DFT results

beta-FeSO4 | vdW-DF3-opt2 | heat of formation -1.3 eV/atom; vs experiment: FeSO4 (phase not stated): formation enthalpy -928.4 kJ/mol (298 K)